Calculated properties

Q: What does revTPSS give for trigonal VWCN in P3m1 (constrained to the NbWCN lattice)?
A: The density of states within about 0.2 eV of the Fermi level is 0.652 states/eV per atom.

Task: estimate the RPA@r²SCAN result for orthorhombic SrLi4P2 in Cmmm.
Answer: formation energy -0.7 eV per atom